| formula | system | method | remark | result |
|---|---|---|---|---|
| CH3O adsorbed on Ru(0001) precovered with 1.3 (Cp) per nm² | 1.59 nm² cell | rev-vdW-DF2 | - | net QTAIM charge on the adsorbate -0.49 e; adsorbate-induced work function change -0.26 eV; highest-frequency harmonic mode of the adsorbate 2995 cm-1 |
| HCOOH adsorbed on the (111) surface of Ir precovered with 2.5 Me-amd per nm² | 1.61 nm² cell, Me-amd: N,N'-dimethylacetamidinate | rev-vdW-DF2 | - | net QTAIM charge on the adsorbate -0.13 e; adsorbate-induced work function change 0.51 eV; highest-frequency harmonic mode of the adsorbate 3006 cm-1 |
| SiH3SiH2/Si-terminated Mo3Si(110) with an Cl precoverage of 8.9 nm⁻² | 1.35 nm² cell | rev-vdW-DF2 | the layer rearranges into a higher form than its reference, and a lower one may exist | net QTAIM charge on the adsorbate 0.23 e; adsorbate-induced work function change -0.29 eV; highest-frequency harmonic mode of the adsorbate 2186 cm-1 |
| MoO2Cl2 on wurtzite ZnO(0001) fluorinated with 5.6 nm⁻² bridging F | coverage 0.92 per nm², intact | r2SCAN+rVV10 | the slab has an unscreened polarization field; a bond of the surface opens | net atoms-in-molecules (Bader) charge on the adsorbate -0.02 e; change in vacuum level on adsorption 0.06 eV |
| GaN(0001) with NH2 on three of every four top Ga atoms and NH3 on the fourth, with adsorbed MoCl5 | coverage 0.95 per nm², intact | r2SCAN+rVV10 | the gap nearly closes, so it's sensitive to the cell and method; the slab has an unscreened polarization field | net atoms-in-molecules (Bader) charge on the adsorbate -0.20 e; change in vacuum level on adsorption 0.22 eV; magnitude of the net Hirshfeld spin moment on the adsorbate 1.16 μB |
| SiH2I2 adsorbed on α-cristobalite SiO2(101) with 4.9 F per nm² | coverage 0.61 per nm², intact | r2SCAN+rVV10 | - | net atoms-in-molecules (Bader) charge on the adsorbate 0.06 e; change in vacuum level on adsorption -0.13 eV |
| W(NtBu)2(NMe2)2 adsorbed on bare Pt(111) | coverage 0.60 per nm², intact | r2SCAN+rVV10 | - | net atoms-in-molecules (Bader) charge on the adsorbate 0.52 e; work function shift upon adsorption -1.81 eV |
| AlN(0001) with OH on three of every four top Al atoms and H2O on the fourth, with adsorbed MoO2Cl2 | coverage 1.00 per nm², intact | r2SCAN+rVV10 | the slab has an unscreened polarization field; the surface is metastable, as it has a lower form | net atoms-in-molecules (Bader) charge on the adsorbate -0.13 e; change in vacuum level on adsorption 0.79 eV |
| SiHCl3 adsorbed on Si-terminated C54-TiSi2(111) precovered with 5.9 I per nm² | 1.36 nm² cell | rev-vdW-DF2 | the layer has a lower arrangement that the search missed | net QTAIM charge on the adsorbate -0.04 e; adsorbate-induced work function change 0.03 eV; highest-frequency harmonic mode of the adsorbate 2232 cm-1 |
| SiHCl2 on Si-terminated NiSi2(111) with 1.7 preadsorbed PF3 per nm² | 1.15 nm² cell | rev-vdW-DF2 | an adsorbed state may be short-lived | net QTAIM charge on the adsorbate -0.20 e; adsorbate-induced work function change 0.29 eV; highest-frequency harmonic mode of the adsorbate 2133 cm-1 |
| Al(N(CH3)2) adsorbed on Al-terminated NiAl(100) | - | rev-vdW-DF2 | - | net QTAIM charge on the adsorbate -0.47 e; adsorption-induced work function change at a coverage of one adsorbate per 1.0 nm² -0.52 eV; highest-frequency harmonic mode of the adsorbate 3000 cm-1 |
| CH3 on Al-terminated Al3Ta(110) with 8.6 preadsorbed CH3O per nm² | 1.4 nm² cell | rev-vdW-DF2 | the surface itself rearranges; the layer rearranges into a higher form than its reference, and a lower one may exist; the layer has a lower arrangement that the search missed | net QTAIM charge on the adsorbate -0.76 e; adsorbate-induced work function change -0.20 eV; highest-frequency harmonic mode of the adsorbate 3029 cm-1 |
| acetic acid adsorbed on hydroxylated MgO(111), with 13.1 bridging OH per nm² | coverage 1.09 per nm², intact | r2SCAN+rVV10 | - | net atoms-in-molecules (Bader) charge on the adsorbate -0.10 e; change in vacuum level on adsorption 0.79 eV |
| COOH adsorbed on Mo(321) with an Cl precoverage of 7.2 nm⁻² | 1.11 nm² cell | rev-vdW-DF2 | - | net QTAIM charge on the adsorbate -0.74 e; adsorbate-induced work function change 0.13 eV; highest-frequency harmonic mode of the adsorbate 3356 cm-1 |
| W(NtBu)2(NMe2)2 adsorbed on bare β-Ga2O3(010) | coverage 0.49 per nm², intact | r2SCAN+rVV10 | the surface is metastable, as it has a lower form | net atoms-in-molecules (Bader) charge on the adsorbate 0.34 e; change in vacuum level on adsorption -1.18 eV |
| MoCl5 adsorbed on hydroxylated bixbyite In2O3(111), with 3.4 bridging OH per nm² | coverage 0.56 per nm², intact | r2SCAN+rVV10 | partly dissociated, with a bond stretched by over 18%; at best metastable, as a reacted form is lower in r2SCAN+rVV10; a bond of the surface opens | net atoms-in-molecules (Bader) charge on the adsorbate -0.59 e; change in vacuum level on adsorption 1.32 eV; magnitude of the net Hirshfeld spin moment on the adsorbate 1.04 μB |
| CH2CH2OH adsorbed on Rh(111) with an F precoverage of 9.9 nm⁻² | 1.01 nm² cell | rev-vdW-DF2 | - | net QTAIM charge on the adsorbate 0.26 e; adsorbate-induced work function change -0.91 eV; highest-frequency harmonic mode of the adsorbate 3031 cm-1 |
| SiBr3 adsorbate on a Mo/Si-terminated (110) slab of tetragonal MoSi2 | - | rev-vdW-DF2 | - | net QTAIM charge on the adsorbate -0.60 e; adsorption-induced work function change at a coverage of one adsorbate per 1.25 nm² 0.47 eV; highest-frequency harmonic mode of the adsorbate 425 cm-1 |
| O3 adsorbed on fluorinated rutile GeO2(110), with 5.6 terminal F and 5.6 bridging F per nm² | coverage 0.93 per nm², intact | r2SCAN+rVV10 | - | net atoms-in-molecules (Bader) charge on the adsorbate 0.01 e; change in vacuum level on adsorption -0.23 eV |
| Si(OEt)4 adsorbed on Si(111), with one Cl on each top Si atom | coverage 0.87 per nm², intact | r2SCAN+rVV10 | - | net atoms-in-molecules (Bader) charge on the adsorbate 0.00 e; change in vacuum level on adsorption -0.14 eV |
| CO on fluorinated h-La2O3(0001) (15.0 F/nm²) | coverage 0.83 per nm², intact | r2SCAN+rVV10 | one of several forms of this termination; the surface is metastable, as it has a lower form | net atoms-in-molecules (Bader) charge on the adsorbate 0.03 e; change in vacuum level on adsorption -0.24 eV |
| MoO2Cl2 on InP(100)-(2×2) whose top layer is P dimers, each capped by one H | coverage 0.72 per nm², intact | r2SCAN+rVV10 | - | net atoms-in-molecules (Bader) charge on the adsorbate -0.41 e; change in vacuum level on adsorption 0.83 eV |
| SiH2CH3/Si-terminated NbSi2(10-12) with an I precoverage of 5.2 nm⁻² | 1.53 nm² cell | rev-vdW-DF2 | the layer rearranges into a higher form than its reference, and a lower one may exist | net QTAIM charge on the adsorbate -0.32 e; adsorbate-induced work function change 0.09 eV; highest-frequency harmonic mode of the adsorbate 3050 cm-1 |
| EtOH adsorbed on fluorinated anatase TiO2(001), with 4.7 terminal F per nm² | coverage 0.78 per nm², intact | r2SCAN+rVV10 | the real surface's reconstruction is left out | net atoms-in-molecules (Bader) charge on the adsorbate 0.13 e; change in vacuum level on adsorption -1.02 eV |
| ZrCl4 on clean Ni(100) | coverage 1.04 per nm², intact | r2SCAN+rVV10 | - | net atoms-in-molecules (Bader) charge on the adsorbate -0.66 e; work function shift upon adsorption -0.59 eV; magnitude of the net Hirshfeld spin moment on the adsorbate 0.03 μB |
| SiCl4 on the Ni/Si-terminated (111) surface of NiSi at an initial CH2CHCH2 coverage of 1.7 nm⁻² | 1.16 nm² cell | rev-vdW-DF2 | - | net QTAIM charge on the adsorbate -0.05 e; adsorbate-induced work function change -0.02 eV; highest-frequency harmonic mode of the adsorbate 588 cm-1 |
| aniline adsorbed on bare diamond(100), with symmetric dimers (2×1) | coverage 0.99 per nm², intact | r2SCAN+rVV10 | - | net atoms-in-molecules (Bader) charge on the adsorbate 0.22 e; change in vacuum level on adsorption -0.95 eV |
| CH2CCHC on Al/Cu-terminated θ-CuAl2(101) | - | rev-vdW-DF2 | - | net QTAIM charge on the adsorbate -2.61 e; adsorption-induced work function change at a coverage of one adsorbate per 1.41 nm² -0.21 eV; highest-frequency harmonic mode of the adsorbate 3088 cm-1 |
| fluorine adatom on Si-terminated PtSi(011) (lattice axes b < a < c) bearing 12.7 preadsorbed Pt atoms per square nanometre | 1.58 nm² cell | rev-vdW-DF2 | the surface itself rearranges; the layer has a lower arrangement that the search missed; the layer is metastable | net QTAIM charge on the adsorbate -0.85 e; adsorbate-induced work function change 0.16 eV; highest-frequency harmonic mode of the adsorbate 634 cm-1 |
| SiHCl2 adsorbed on Si-terminated MnP-type RhSi(011) (axes b < a < c) precovered with 4.4 PF3 per nm² | 1.58 nm² cell | rev-vdW-DF2 | - | net QTAIM charge on the adsorbate 0.02 e; adsorbate-induced work function change -0.11 eV; highest-frequency harmonic mode of the adsorbate 2230 cm-1 |
| CoCl2 adsorbed on Co/Si-terminated CoSi(100) precovered with 20.5 Co per nm² | 1.17 nm² cell | rev-vdW-DF2 | it may split as it lands | net QTAIM charge on the adsorbate -0.64 e; adsorbate-induced work function change -0.02 eV; highest-frequency harmonic mode of the adsorbate 293 cm-1 |
| Co(acac)3 adsorbed on Si-terminated CoSi2(111) precovered with 2.0 acac per nm² | 1.49 nm² cell, acac: acetylacetonate | rev-vdW-DF2 | - | net QTAIM charge on the adsorbate -0.01 e; adsorbate-induced work function change -0.03 eV; highest-frequency harmonic mode of the adsorbate 3111 cm-1 |